DFT results

We ran HISS on interstitial O near the interface of amorphous Al2O3 on amorphous InGa3Zn2O8 (2.2 Å into the amorphous InGa3Zn2O8 from interface 1, bonded to 1 Al + 1 In + 1 Zn at charge +2, bonded to 2 Al + 1 Ga + 1 Zn at charge -2) (remark: one site in one model; a metastable level in HSE06; the defect moves or rebonds away from this site; not converged with the cell's size; its depth differs with its charge; the same calculation in HSE06 missed its lab check) and found that its (-1/-2) charge transition level above the VBM of amorphous InGa₃Zn₂O₈ is 1.64 eV.